{"compound": "Li2AlBSe4", "space_group": "I-4", "method": "PBEsol", "energy of formation [eV/atom]": -0.79}
{"compound": "MnNi2Al3", "space_group": "P4/mmm", "method": "LAK", "remark": "doubtful: it includes the strain energy of another functional's geometry", "energy of formation [eV/atom]": -0.49}
{"compound": "C16H12N8Te2", "space_group": "P-1", "method": "r2SCAN+D3(BJ)", "energy of formation [eV/atom]": 0.13}
{"compound": "MgCrSi4O10", "space_group": "P4/ncc", "method": "HSE06", "energy of formation [eV/atom]": -2.77}
{"compound": "Ba2UCuO6", "space_group": "Fm-3m", "method": "PBEsol", "energy of formation [eV/atom]": -2.66}
{"compound": "In2ZnSiO4", "space_group": "C2/m", "method": "GAM", "energy of formation [eV/atom]": -1.27}
{"compound": "CuInOTe", "space_group": "P4/nmm", "method": "SevenNet-l3i5 (machine-learned potential)", "energy of formation [eV/atom]": -0.64}
{"compound": "CdPb4S3Se2", "space_group": "I4/mmm", "method": "PET-OMAD-S (machine-learned potential)", "energy of formation [eV/atom]": -0.51}
{"compound": "HgZnSeTe", "space_group": "C2", "system": "P1 ordering, 50% unlike pairs", "method": "HSE06", "energy of formation [eV/atom]": -0.49}
{"compound": "SrAuGa", "space_group": "Pnma", "method": "r2SCAN", "energy of formation [eV/atom]": -0.71}
{"compound": "Sn3Ge3S2Te4", "space_group": "Pm", "method": "MACE-MPA-0 (machine-learned potential)", "energy of formation [eV/atom]": -0.21}
{"compound": "Mg2PtO4", "space_group": "Cmmm", "method": "LDA", "remark": "doubtful: it includes the strain energy of another functional's geometry", "energy of formation [eV/atom]": -2.12}